DFT results

- amorphous ZrSiO4, reaction Zr-O + NH3 → Zr-NH2 + H-O of one molecule with one Zr-O bond, at one 2.19 Å bond picked as typical, with the attacked Zr bonded to 7 O, and the leaving O to 1 Si and 2 Zr at angles of 102° and 105° to the bond: r2SCAN+rVV10 (remark: a learned potential made the glass; other bonds change too; includes a lasting rearrangement of the glass) ΔE_ZPE (free gas + empty glass → pre-reactive complex) 0.18 eV, zero-point energy correction to the reaction energy (relative to the free gas and the empty glass) 0.13 eV
- amorphous-phase CaMgSi2O6, reaction Ca-O + NH3 → Ca-NH2 + H-O of one molecule with one Ca-O bond, for cleavage of one typical Ca–O bond of length 2.41 Å, Ca center bound to 7 O, departing O bound to 1 Si and 3 Ca, angles at O of 98°, 101° and 161° to the bond: r2SCAN+rVV10 (remark: a learned potential made the glass; other bonds change too; includes a lasting rearrangement of the glass) ΔE_ZPE (free gas + empty glass → pre-reactive complex) 0.14 eV
- amorphous-phase GeSe2, reaction Se-Se + HCl → Se-Cl + H-Se of one molecule with one Se-Se bond, one bond chosen as typical (2.35 Å), attacked Se coordinated by 1 Se and 1 Ge, leaving Se by 1 Se and 1 Ge, angle to the bond 96°: r2SCAN+rVV10 (remark: a learned potential made the glass) ΔE_ZPE (free gas + empty glass → pre-reactive complex) 0.04 eV
- amorphous Si40O40N18C10H14 cell representing SiOCN with 11 at.% H, reaction Si-O + H2S → Si-SH + H-O of one molecule with one Si-O bond, one representative bond, r = 1.66 Å, attacked atom Si (neighbors O ×2, N ×1, C ×1), leaving atom O (neighbors Si ×2, bond angle 120°): r2SCAN+rVV10 (remark: the glass is a bond-switching model) ΔE_ZPE (free gas + empty glass → pre-reactive complex) 0.10 eV
- a-SiO2 (normal density, bond-switching model), reaction Si-O + HCl → Si-Cl + H-O of one molecule with one Si-O bond, one scissile bond of 1.64 Å selected for a low-lying transition state, with 4 O around the target Si and 2 Si around the leaving O, whose other bond is at 113° to it: r2SCAN+rVV10 (remark: the glass is a bond-switching model) ΔE_ZPE (free gas + empty glass → pre-reactive complex) 0.06 eV, zero-point energy correction to the reaction energy (relative to the free gas and the empty glass) 0.13 eV
- hydrogenated amorphous silicon carbide (SiC:H) with 42% H (modelled as Si40C44H60), reaction Si-C + H2S → Si-SH + H-C of one molecule with one Si-C bond, at one 1.89 Å bond picked for a low product, with the attacked Si bonded to 4 C, and the leaving C to 1 H and 3 Si at angles of 84°, 113° and 116° to the bond: r2SCAN+rVV10 (remark: the glass is a bond-switching model) ΔE_ZPE (free gas + empty glass → pre-reactive complex) 0.09 eV, zero-point energy correction to the reaction energy (relative to the free gas and the empty glass) 0.15 eV
- amorphous-phase Ga2O3, reaction Ga-O + H2 → Ga-H + H-O of one molecule with one Ga-O bond, single typical site: bond length 1.92 Å, Ga under attack with 5 O neighbors, departing O with 3 Ga neighbors and angles to the bond of 113° and 115°: r2SCAN+rVV10 (remark: a learned potential made the glass) ΔE_ZPE (free gas + empty glass → pre-reactive complex) 0.18 eV
- amorphous fluorinated silicon oxide (SiOF) with 7 at.% fluorine (simulation cell Si36F8O68), reaction Si-O + H2S → Si-SH + H-O of one molecule with one Si-O bond, at one 1.59 Å bond picked as typical, with the attacked Si bonded to 1 F and 3 O, and the leaving O to 2 Si at an angle of 153° to the bond: r2SCAN+rVV10 (remark: the glass is a bond-switching model) ΔE_ZPE (free gas + empty glass → pre-reactive complex) 0.07 eV
- amorphous-phase SrTiO3, reaction Ti-O + H2 → Ti-H + H-O of one molecule with one Ti-O bond, Ti–O scission at a site chosen as representative, 1.74 Å bond, target Ti bound to 5 O, leaving-group O shared by 1 Ti and 3 Sr at 111°, 127° and 142° to the cleaved bond: r2SCAN+rVV10 (remark: a learned potential made the glass; other bonds change too) ΔE_ZPE (free gas + empty glass → pre-reactive complex) 0.17 eV
- organosilicate glass (SiCOH) with CH2 as a quarter of its bridges (modelled as Si32C16O48H32), reaction Si-C + HBr → Si-Br + H-C of one molecule with one Si-C bond, at one 1.87 Å bond picked for a low product, with the attacked Si bonded to 2 O and 2 C, and the leaving C to 2 H and 2 Si at angles of 103°, 114° and 116° to the bond: r2SCAN+rVV10 (remark: the glass is a bond-switching model) ΔE_ZPE (free gas + empty glass → pre-reactive complex) 0.04 eV, zero-point energy correction to the reaction energy (relative to the free gas and the empty glass) 0.15 eV
- amorphous-phase HfSiO4, reaction Si-O + H2S → Si-SH + H-O of one molecule with one Si-O bond, at a representative 1.66 Å Si–O bond, with the attacked Si coordinated by 4 O, and the leaving O by 1 Si and 2 Hf at 100° and 101° to that bond: r2SCAN+rVV10 (remark: a learned potential made the glass) ΔE_ZPE (free gas + empty glass → pre-reactive complex) 0.10 eV
- amorphous Zr2Al2O7, reaction Al-O + H2 → Al-H + H-O of one molecule with one Al-O bond, at one 1.83 Å bond picked as typical, with the attacked Al bonded to 5 O, and the leaving O to 2 Al and 1 Zr at angles of 105° and 152° to the bond: r2SCAN+rVV10 (remark: a learned potential made the glass) ΔE_ZPE (free gas + empty glass → pre-reactive complex) 0.16 eV
- amorphous-phase GeSe, reaction Ge-Ge + H2O → Ge-OH + H-Ge of one molecule with one Ge-Ge bond, one typical bond, r = 2.47 Å, attacked Ge with CN_Se = 2 and CN_Ge = 2, leaving Ge with CN_Se = 2 and CN_Ge = 2, leaving-atom angles to the bond 91°/102°/151°: r2SCAN+rVV10 (remark: a learned potential made the glass) ΔE_ZPE (free gas + empty glass → pre-reactive complex) 0.07 eV, ZPE(TS) − ZPE(free gas) − ZPE(empty glass) -0.06 eV, zero-point energy correction to the reaction energy (relative to the free gas and the empty glass) -0.01 eV
- amorphous Y2O3, reaction Y-O + H2 → Y-H + H-O of one molecule with one Y-O bond, at one 2.29 Å bond picked for a low transition state, with the attacked Y bonded to 6 O, and the leaving O to 3 Y at angles of 104° and 151° to the bond: r2SCAN+rVV10 (remark: a learned potential made the glass) ΔE_ZPE (free gas + empty glass → pre-reactive complex) 0.18 eV